Simulation summary

formula	space group	case	theory	remark	hole mass (harmonic mean over directions) [m_e]
Bi4S3Te3	Cm	-1.5% biaxial strain in the (0001) plane	LDA	-	0.336
GeS2	P42/nmc	-	r2SCAN	-	1.075
C10H14O4Pd	P-1	-	r2SCAN+rVV10+SOC	-	1.996
As4Te3S3	Cm	-1.2% biaxial strain parallel to (001)	HSE06+D3	doubtful	0.602